{"compound": "KPtGa6", "space_group": "P4/mmm", "system": "(101) surface", "method": "DFT (PBEsol)", "electron work function [eV]": 3.22}
{"compound": "Ti₃O (10-12) surface", "space_group": "P6₂22", "method": "r2SCAN meta-GGA", "electron work function [eV]": 3.36}
{"compound": "GaIr₄Sc₅ (151) surface", "space_group": "Cmmm", "method": "r2SCAN meta-GGA", "electron work function [eV]": 4.00}
{"compound": "Co₂FeMn (111) surface", "space_group": "P4/mmm", "method": "r2SCAN meta-GGA", "electron work function [eV]": 4.72}
{"compound": "ScFe3Si2", "space_group": "P6/mmm", "system": "(11-20) surface", "method": "r2SCAN meta-GGA", "electron work function [eV]": 3.99}
{"compound": "Ti3N2S", "space_group": "P63/mmc", "system": "(0001) surface", "method": "r2SCAN meta-GGA", "electron work function [eV]": 5.26}
{"compound": "Cu3Au-type InZr₃ (110) surface", "method": "r2SCAN meta-GGA", "electron work function [eV]": 3.92}
{"compound": "YThSi2", "space_group": "Cmcm", "system": "(021) surface", "method": "r2SCAN meta-GGA", "electron work function [eV]": 2.61}
{"compound": "LiPtAl2", "space_group": "Fm-3m", "system": "(221) surface", "method": "r2SCAN meta-GGA", "electron work function [eV]": 3.78}
{"compound": "TiMoSb", "space_group": "I4/mmm", "system": "(001) surface", "method": "r2SCAN meta-GGA", "electron work function [eV]": 4.08}
{"compound": "Zr₃Sb (120) surface", "space_group": "P4₂/n", "method": "r2SCAN meta-GGA", "electron work function [eV]": 3.67}
{"compound": "CuAcAs₂ (012) surface", "space_group": "P2₁/m", "method": "r²SCAN+rVV10", "electron work function [eV]": 3.91}
{"compound": "Al₄NiSc₂Ge₂ (118) surface", "space_group": "I4/mmm", "system": "non-spin-polarized", "method": "r2SCAN meta-GGA", "electron work function [eV]": 3.94}
{"compound": "Fe5Al2Ge", "space_group": "P4/nmm", "system": "(114) surface", "method": "r2SCAN meta-GGA", "electron work function [eV]": 4.58}
{"compound": "La₁₀K₄Te₁₁ (0001) surface", "space_group": "P-3m1", "method": "r²SCAN+rVV10", "electron work function [eV]": 2.39}
{"compound": "Hf₂₆N₃₅ (100) surface", "space_group": "C2/m", "method": "r2SCAN meta-GGA", "electron work function [eV]": 4.93}
{"compound": "MoVN₃ (112) surface", "space_group": "Cmcm", "method": "r2SCAN meta-GGA", "electron work function [eV]": 4.29}
{"compound": "AuCu₃O₄ (001) surface", "space_group": "P2/m", "method": "r2SCAN meta-GGA", "electron work function [eV]": 6.03}
{"compound": "W₄GeSi₅ (001) surface", "space_group": "Pmma", "method": "r2SCAN meta-GGA", "electron work function [eV]": 4.39}
{"compound": "MoNbTi (11-20) surface", "space_group": "P3m1", "method": "DFT (PBEsol)", "electron work function [eV]": 4.55}
{"compound": "Co2MnAl", "space_group": "Fm-3m", "system": "(110) surface", "method": "r2SCAN meta-GGA", "electron work function [eV]": 4.73}
{"compound": "HfGeSi", "space_group": "Cmcm", "system": "(151) surface", "method": "r2SCAN meta-GGA", "electron work function [eV]": 4.37}
{"compound": "NiV₆Ge (210) surface", "space_group": "Pm-3", "method": "DFT (PBEsol)", "electron work function [eV]": 4.39}
{"compound": "Re₂₅Ge₄ (100) surface", "space_group": "I-43m", "method": "r2SCAN meta-GGA", "electron work function [eV]": 4.66}